DFT results

When EuSrTi2O6 in No. 121 (ε_biax = +0.75% in the (001) plane) is calculated with DFT-PBEsol, the cell volume per atom is 11.8 Å³/atom.
When AuAl in No. 63 is calculated with DFT-PBEsol, the cell volume per atom is 16.8 Å³/atom.
We ran MEAM (force field) on Ti3Co7 in No. 12 (pressure: 2.5 GPa) and found that its cell volume per atom is 11.7 Å³/atom.
We ran DFT-PBEsol on Co2AlSi in Fm-3m (spins alternating (001) planes) and found that its cell volume per atom is 10.7 Å³/atom.
We ran MACE-MPA-0 (machine-learned potential) on W3Mo4 in Fmm2 and found that its cell volume per atom is 15.8 Å³/atom.
When CuCPS in No. 160 (R3m site ordering, fraction of unlike pairs = 40%) is calculated with PET-OMat-S (machine-learned potential), the cell volume per atom is 19.9 Å³/atom.
When Hf3AuCu2Zn3 in No. 189 is calculated with TM, the cell volume per atom is 16.1 Å³/atom.
When Pb2CdSn2S5 in R-3m (+1% biaxial strain in the (0001) plane) is calculated with PET-OMat-S (machine-learned potential), the cell volume per atom is 25.2 Å³/atom.
We ran DFT (r2SCAN) on La4PtSe3 in Cmmm (+1% uniaxial strain along [010]) and found that its cell volume per atom is 28.8 Å³/atom.
We ran DFT (r2SCAN) on Zn4TeSSe2 in No. 1 and found that its cell volume per atom is 23.3 Å³/atom.
When Ti2WMoCo8 in P3m1 is calculated with r²SCAN+rVV10 (remark: doubtful), the cell volume per atom is 12.2 Å³/atom.
When TiPd2Ag4 in No. 12 is calculated with EAM (force field) (remark: doubtful: it relaxed to a cell whose proportions differ from the given one's by over 8%), the cell volume per atom is 16.5 Å³/atom.